Simulation summary

Crystal	Case	Theory	Remark	Result
low-density amorphous InGaZnO4 (5.24 g/cm³)	O atom (of those within 4 Å) whose 1s level changes most at an O vacancy (charge +2)	r²SCAN with a full core hole	such values missed their lab check; a learned potential made the glass; some sites aren't minima in HSE06; most sites include a lasting rearrangement of the glass	shift of the centroid of the O K-edge absorption (relative to the same atom without the defect, mean over the 3 sites where it's bonded to 2 In, 1 Ga and 1 Zn) -0.27 eV; shift of the centroid of the O K-edge absorption (relative to the same atom without the defect, mean over the 4 sites where it's bonded to 2 In and 1 Zn) -0.17 eV; shift of the centroid of the O K-edge absorption (relative to the same atom without the defect, mean over the 3 sites where it's bonded to 2 In and 2 Zn) -0.14 eV; shift of the centroid of the O K-edge absorption (relative to the same atom without the defect, mean over the 5 sites where it's bonded to 1 In, 1 Ga and 1 Zn) -0.17 eV
amorphous multicomponent oxide with In, Ga and Zn cations in a mole ratio of 1:2:1	O atom (of those within 4 Å) whose 1s level changes most at an O vacancy (charge +2)	r²SCAN with half a core hole	such values missed their lab check; a learned potential made the glass; some sites aren't minima in HSE06; some sites include a lasting rearrangement of the glass	shift of the centroid of the O K-edge absorption (relative to the same atom without the defect, mean over the 3 sites where it's bonded to 3 Ga) -0.10 eV; shift of the centroid of the O K-edge absorption (relative to the same atom without the defect, mean over the 3 sites where it's bonded to 2 In and 1 Ga) 0.06 eV; shift of the centroid of the O K-edge absorption (relative to the same atom without the defect, mean over the 3 sites where it's bonded to 1 In and 2 Ga) -0.28 eV; shift of the centroid of the O K-edge absorption (relative to the same atom without the defect, mean over the 4 sites where it's bonded to 1 In, 2 Ga and 1 Zn) -0.35 eV
Ga-Zn-O in the amorphous phase (Ga:Zn at. ratio 1:2)	O atom (of those within 4 Å) whose 1s level changes most at an O vacancy (charge +2)	r²SCAN with half a core hole	such values missed their lab check; a learned potential made the glass; most sites include a lasting rearrangement of the glass	shift of the centroid of the O K-edge absorption (relative to the same atom without the defect, mean over the 6 sites where it's bonded to 1 Ga and 2 Zn) -0.14 eV; shift of the centroid of the O K-edge absorption (relative to the same atom without the defect, mean over the 10 sites where it's bonded to 1 Ga and 3 Zn) -0.14 eV